Calculated properties

Li4Pt3Si (space group #155), neutral V_Pt center, Pt-rich regime | r²SCAN | formation energy 2.2 eV
La2AlS (space group #63), neutral V_Al center, Al-rich regime | r²SCAN | formation energy 1.5 eV
Al2MoO6 (space group #136), neutral V_Mo center, Mo-rich regime | r²SCAN | formation energy 15.2 eV
Cu2MgSiS4 (space group #31), neutral V_Cu center, Cu-rich regime | r²SCAN | formation energy 0.6 eV